DFT results

compound & space group & system & functional & q_Bader(S) [e] & Bader atomic volume of sulfur [Å3] \\
\hline
MoN & Pnma, #62 & S interstitial defect (S_i), minimum-energy configuration, S_N plus kicked-out N, S coordination 6 Mo + 7 N, off-lattice host N & r2SCAN meta-GGA & -1.05 & 13.9 \\